an N vacancy with added H near the interface of Al2O3 on GaN(0001), 6.2 Å into the GaN from interface 2, the N face, (000-1), of GaN against Al2O3
functional: DFT-r2SCAN
remark: one site in one model; the passivant doesn't stay bonded at the defect; not checked against measurements
H binding energy (positive if bound) relative to interstitial H 5.1 Å into GaN, Fermi level at the GaN VBM: 0.67 eV
binding energy (positive if bound) relative to interstitial H 5.1 Å into the GaN, Fermi level at mid-gap of GaN: 0.67 eV